Computed values

Q: What does DFT (PBEsol) give for TiO2 in the rutile structure with Al on 1 of the Ti sites and F on 1 of the O sites in 8 formula units ((101) epilayer commensurately strained on SnO2, most stable atomic arrangement identified, sp. gr. P1, crystallographic axes of ideal rutile) (remark: not checked against measurements; for one orientation of the dopants)?
A: The lattice parameter a is 4.768 Å, the cell parameter along the b axis is 4.769 Å, the lattice parameter c is 2.907 Å, the cell volume divided by the number of formula units is 32.97 Å³ and the maximum lattice angle deviation from 90° is 3.8 deg.

Q: What does r2SCAN-D4//ωB97X-D3(BJ) give for the reaction ZrF(g) → Zr(g) + F(g) (remark: not checked against measurements; a ground state's spin is unsure; an atom's spin-orbit lowering may be too small)?
A: The bond dissociation energy at 0 K is 6.49 eV.